Computed values

| Compound | Case | Method | Remark | Result |
|---|---|---|---|---|
| α-cristobalite SiO2(101) with 4.9 single silanols per nm² | those unreacted O-H bonds that were held in place (7 per cell) around the step O-MoCl4* + NH3 → O-MoCl3(NH2)* + HCl (earlier: MoCl5 binds at O-H and loses Cl as HCl), 1.6 nm² cell | finite-field PBEsol | not checked against measurements; each bond is taken as a local mode | summed infrared intensity of their stretches (before the step, field normal to the surface) 323 km/mol |
| amorphous ternary oxide containing indium and gallium in a mole ratio of 1 to 2 | In atom (bonded to 6 O; 3.23 Å from the defect) at interstitial H (charge -1; as a hydroxyl; nearest metals Ga at 2.4 Å, Ga at 2.5 Å, Ga at 2.7 Å, Ga at 2.8 Å and In at 3.2 Å) | DFT-r2SCAN | not checked against measurements; a learned potential made the glass; it may ionize in a larger cell; metals trap two of the electrons, and in HSE06 such forms are almost never as stable as charge +1; without the cell's charged background, about 0.2 eV higher per unit of positive charge; with the core hole its sign may differ | initial-state In 1s binding-energy shift (relative to its element's mean in the defect-free film) -0.28 eV; initial-state In 1s binding-energy shift (relative to the same atom without the defect) 0.11 eV |